First-principles data

Ca2GaSbP [P21/m]
functional: r²SCAN+rVV10
V_zz at the Ga nucleus: -5.89 ×10²¹ V/m²
Ga quadrupolar asymmetry parameter η_Q: 0.35
unsigned quadrupole coupling constant (QCC) of Ga: 24.4 MHz
highest NQR transition frequency for Ga: 12.4 MHz
V_zz at the Sb nucleus: -14.6 ×10²¹ V/m²
Sb quadrupolar asymmetry parameter η_Q: 0.39

CuHf2LaP4 [Cmcm]
functional: r²SCAN
modulus of rigidity (G): 61.9 GPa
elastic modulus: 156 GPa
Poisson's coefficient ν: 0.26
crystal density: 7.24 g/cm³
bulk modulus of elasticity: 110 GPa
universal elastic anisotropy index: 0.33

LaScPt2Si2 [P-3m1]
functional: r²SCAN
elastic constant C11: 258 GPa
elastic constant C12: 105 GPa
elastic constant C13: 78.1 GPa
elastic constant C33: 172 GPa
elastic constant C44: 52.7 GPa
elastic constant C14: 11.0 GPa

YZr2Cu4Ge4 [Immm]
functional: r²SCAN
ε_2^inter(0.5 eV): 44
ε_2^inter(0.75 eV): 26
ε_2^inter(1 eV): 19
ε_2^inter(1.25 eV): 18
ε_2^inter(1.5 eV): 20
ε_2^inter(2 eV): 22